{"compound": "ZrCu2Ga", "space_group": "P4/mmm", "method": "TPSS", "remark": "doubtful: it includes the strain energy of another functional's geometry", "enthalpy of formation [eV/atom]": -0.19}
{"compound": "CaVO2H", "space_group": "P4/mmm", "method": "HSE06 hybrid DFT", "remark": "not the ground state; doubtful", "enthalpy of formation [eV/atom]": -1.98}